Calculated properties

Task: estimate the r2SCAN with a full core hole result for an O atom (neighbours Ga at 1.93 Å (which has 5 O), Zn at 2.04 Å (4 O), In at 2.19 Å (6 O), In at 2.22 Å (6 O)) in amorphous InGaZnO₄ quenched at 270 K/ps (pristine, quenched model 4, 1 eV broadening, energies calibrated against the measured ZnO peak) (remark: not checked against measurements; a learned potential made the glass).
Answer: O K-edge XAS peak cross-section (1st of 2 peaks) 1.29 Mb and maximum cross-section σ_max of O K-edge absorption peak 2 of 2 0.85 Mb

Q: What does HSE06 give for oxygen vacancy with incorporated hydrogen near the interface between amorphous HfO₂ and the amorphous InGa₃Zn₂O₈ beneath it (1.4 Å into the a-InGa₃Zn₂O₈ from interface 1) (remark: one site in one model; includes a wider rearrangement of the stack; a lower structure may be missing; the passivant doesn't stay bonded at the defect; its depth differs with its charge; not checked against measurements)?
A: The ΔE of the passivation reaction with H₂ molecules as reference, E_F = midgap of a-InGa₃Zn₂O₈ (ΔE < 0 exothermic) is -1.76 eV.